Computed values

Crystal & Symmetry & System & Theory & Remark & Net magnetic moment [μB/atom] & measured \\
\hline
CoPtF$_{6}$ (cobalt platinum fluoride) & R-3 & - & PBEsol+U & - & 0.4 & - \\
VNi$_{2}$S$_{6}$ (vanadium nickel sulfide) & C2/m & - & r2SCAN+rVV10 & - & 0.1 & - \\
Mn-Fe-Co-Al compound Mn$_{4}$FeCoAl$_{6}$ & Amm2 & - & HSE & - & 1.5 & - \\
Ta-W-Co compound TaW$_{6}$Co & P4/mmm & - & GGA-PBEsol & - & 0.2 & - \\
Ni$_{2}$CoGaO$_{6}$ (nickel cobalt gallium oxide) & R3 & (0001)-plane biaxial strain: +2% & r²SCAN & - & 0.2 & - \\
NdOI & P4/nmm & - & HSE06+D3(BJ) & - & 1.0 & - \\
SmInTe$_{2}$ (samarium indium telluride) & R-3m & - & PBEsol+SOC & - & 1.4 & - \\
CoBiO$_{3}$ (cobalt bismuth oxide) & Pm-3m & - & r²SCAN & - & 0.0 & - \\
ZrV$_{2}$S$_{4}$ (zirconium vanadium sulfide) & Cm & in the ZrV$_{2}$Se$_{4}$ lattice & GGA-PBEsol & - & 0.0 & - \\
YFeC$_{2}$ (yttrium iron carbide) & Amm2 & - & r²SCAN & - & 0.4 & - \\
ScMnAsO & P4/nmm & up-down-up-down spin configuration & DFT-LDA & - & 0.0 & - \\
TiNbF6 & Fm-3m & - & GGA-PBEsol & doubtful: a missing or small moment may come from starting with too little spin, or none & 0.0 & - \\
Np-Rh-Sn compound Np$_{2}$Rh$_{2}$Sn & P4/mbm & - & PBEsol+SOC & - & 1.1 & - \\
NiGaGe$_{2}$O$_{6}$ & R3 & in the NiGaPb$_{2}$O$_{6}$ lattice & r²SCAN & - & 0.2 & - \\
CrNiF$_{6}$ (chromium nickel fluoride) & R-3 & (0001)-plane biaxial strain: -1% & r2SCAN+rVV10 & - & 0.0 & - \\
trirutile Ta$_{2}$VO$_{6}$ & - & (001)-plane biaxial strain: +3% & SCAN & not the ground state & 0.3 & - \\
Mg$_{2}$MnIBr$_{5}$ & Cm & ferromagnetic & HSE & - & 0.6 & - \\
NaHoO2 & R-3m & - & PBEsol+SOC & - & 1.0 & - \\
K2NiF4-type Sr$_{2}$CrO$_{4}$ & - & - & DFT-LDA & - & 0.3 & - \\
Cr$_{2}$HgN (chromium mercury nitride) & Pmmn & - & optB86b-vdW & - & 0.6 & - \\
Rb$_{2}$NaFeBr$_{6}$ (rubidium sodium iron bromide) & Fm-3m & in the Cs$_{2}$NaFeBr$_{6}$ lattice & HSE & - & 0.5 & - \\
Cr$_{6}$AlSi (chromium aluminum silicide) & P4/mmm & - & LAK & doubtful & 0.6 & - \\
C$_{20}$H$_{12}$N$_{4}$NiS$_{8}$ & P-1 & at a pressure of 1 GPa & r2SCAN+D3(BJ) & - & 0.0 & - \\
U3O8 & P-62m & started as P-62m & PBEsol+SOC & doubtful & 0.1 & - \\
Cr-Fe compound CrFe$_{3}$ & R-3m & - & r²SCAN & doubtful & 1.5 & - \\
C8H12Cl4N4O2V2 & P-1 & at 0.5 GPa & HSE06+D3 & - & 0.1 & - \\
ZrAl3-type MnPd$_{3}$ & - & (100)-plane biaxial strain: +2% & SCAN & - & 1.3 & - \\
PbOsF$_{6}$ (lead osmium fluoride) & R-3 & - & HSE & - & 0.2 & - \\
L12 PtNi$_{3}$ & Pm-3m & +2% biaxial (111) strain at constant perpendicular cell length & PBEsol+SOC & - & 0.6 & unstrained PtNi3 (Cu3Au type, Pm-3m): saturation moment per atom = 0.415 μB (0 K, ordered state) \\
Y-Ir-Co compound Y$_{2}$Ir$_{2}$Co & Immm & at a pressure of 15 GPa & N12 & - & 0.1 & - \\
Ca$_{2}$FeTaO$_{6}$ (calcium iron tantalum oxide) & P4/mmm & - & DFT-LDA & - & 0.3 & - \\
Ca$_{2}$MgRhO$_{6}$ (calcium magnesium rhodium oxide) & R-3 & -3.6% biaxial (0001) strain at constant perpendicular cell length & HSE & not the ground state & 0.3 & - \\